crystal	case	method	remark	result
amorphous multicomponent oxide with In, Ga and Zn cations in a mole ratio of 2:1:1	In atom (neighbours O at 2.10, 2.14, 2.19 and 2.25 Å; H at 1.83 Å; nearest metal Ga at 3.17 Å; 1.83 Å from the defect) at an O vacancy holding one H (charge +1; as H on metal; the missing O was bonded to 2 In and 1 Ga; nearest metals In at 2.1 Å, In at 2.1 Å, Ga at 2.8 Å, Zn at 3.7 Å and Ga at 3.9 Å)	HSE06 on r2SCAN geometries	such values missed their lab check, which had only other elements; a learned potential made the glass; includes a lasting rearrangement of the glass	¹¹⁵In C_Q -174 MHz; EFG asymmetry parameter η 0.41
amorphous In-Zn-O with In:Zn = 1:3	In atom (with a share of the trapped electrons; neighbours O at 2.14, 2.19 and 2.20 Å; nearest metal Zn at 2.86 Å; 1.7 Å from the defect) at an O vacancy (charge 0; the missing O was bonded to 1 In and 3 Zn; nearest metals In at 1.7 Å, Zn at 1.8 Å, Zn at 1.9 Å, Zn at 2.3 Å and Zn at 3.4 Å)	HSE06 on r2SCAN geometries	such values missed their lab check, which had only other elements; a learned potential made the glass	¹¹⁵In C_Q -294 MHz; EFG asymmetry parameter η 0.08
amorphous In₂O₃	In atom (bonded to 5 O at 2.05 to 2.44 Å), defect-free, melt-quenched sample 4	LAK on r2SCAN geometries	such values missed their lab check, which had only other elements; a learned potential made the glass	¹¹⁵In C_Q 150 MHz
amorphous InGaZnO₄	In atom (bonded to 5 O; 2.33 Å from the defect) at an O vacancy holding one H (charge +1; as H on metal; the missing O was bonded to 3 In; nearest metals In at 2.0 Å, In at 2.1 Å, In at 2.3 Å, Zn at 3.1 Å and In at 3.1 Å)	LAK on r2SCAN geometries	such values missed their lab check, which had only other elements; a learned potential made the glass	¹¹⁵In C_Q 308 MHz
amorphous In-Zn-O with In:Zn = 1:1	In atom (bonded to 6 O at 2.07 to 2.39 Å), defect-free, melt-quenched sample 4	HSE06 on r2SCAN geometries	such values missed their lab check, which had only other elements; a learned potential made the glass	¹¹⁵In C_Q -271 MHz
amorphous In-Zn-O with In:Zn = 5:1	In atom (bonded to 6 O; to 5 O without the defect; 3.95 Å from the defect) at an O vacancy holding one H (charge +1; as H on metal; the missing O was bonded to 4 In; nearest metals In at 2.2 Å, In at 2.3 Å, In at 2.5 Å, In at 2.7 Å and Zn at 2.9 Å)	HSE06 on r2SCAN geometries	such values missed their lab check, which had only other elements; a learned potential made the glass	¹¹⁵In C_Q 264 MHz
amorphous In-Ga-O with In:Ga = 2:1	In atom (bonded to 6 O at 2.08 to 2.35 Å) (the lower in coupling of 2 such), defect-free, melt-quenched sample 2	LAK on r2SCAN geometries	such values missed their lab check, which had only other elements; a learned potential made the glass	¹¹⁵In C_Q 195 MHz
amorphous In-Ga-O with In:Ga = 1:2	In atom (bonded to 5 O; 2.94 Å from the defect) at interstitial H (charge +1; as a hydroxyl; nearest metals Ga at 2.5 Å, Ga at 2.6 Å, In at 2.7 Å, Ga at 2.7 Å and In at 2.9 Å)	LAK on r2SCAN geometries	such values missed their lab check, which had only other elements; a learned potential made the glass; includes a lasting rearrangement of the glass	¹¹⁵In C_Q -150 MHz
amorphous In-Ga-Zn oxide (In:Ga:Zn = 5:1:3)	In atom (bonded to 6 O; 3.89 Å from the defect) at an O vacancy holding one H (charge +1; as H on metal; the missing O was bonded to 2 In, 1 Ga and 1 Zn; nearest metals In at 2.0 Å, In at 2.2 Å, Zn at 2.5 Å, Ga at 2.8 Å and Zn at 3.6 Å)	DFT-r2SCAN	such values missed their lab check, which had only other elements; a learned potential made the glass; the structure isn't a minimum in HSE06	¹¹⁵In C_Q 100 MHz; EFG asymmetry parameter η 0.86
amorphous multicomponent oxide with In, Ga and Zn cations in a mole ratio of 1:2:1	In atom (bonded to 6 O; 2.72 Å from the defect) at interstitial H (charge +1; as a hydroxyl; nearest metals Ga at 2.4 Å, Zn at 2.7 Å, In at 2.7 Å, Ga at 2.8 Å and In at 3.0 Å)	HSE06 on r2SCAN geometries	such values missed their lab check, which had only other elements; a learned potential made the glass	¹¹⁵In C_Q 246 MHz
amorphous In-Ga-O with In:Ga = 3:1	In atom (bonded to 6 O; 2.56 Å from the defect) at an O vacancy (charge +2; the missing O was bonded to 4 In and 1 Ga; nearest metals Ga at 2.2 Å, In at 2.2 Å, In at 2.4 Å, In at 2.5 Å and In at 2.6 Å)	DFT-r2SCAN	such values missed their lab check, which had only other elements; a learned potential made the glass; includes a lasting rearrangement of the glass	¹¹⁵In C_Q -203 MHz; EFG asymmetry parameter η 0.51
amorphous multicomponent oxide with In, Ga and Zn cations in a mole ratio of 10:1:1	In atom (bonded to 6 O; 3.84 Å from the defect) at an O vacancy holding one H (charge -1; as H on metal; the missing O was bonded to 4 In; nearest metals In at 2.2 Å, In at 2.2 Å, In at 2.2 Å, In at 2.3 Å and In at 3.6 Å)	LAK on r2SCAN geometries	such values missed their lab check, which had only other elements; a learned potential made the glass; it may ionize in a larger cell; metals trap two of the electrons, and in HSE06 such forms are almost never as stable as charge +1	¹¹⁵In C_Q 154 MHz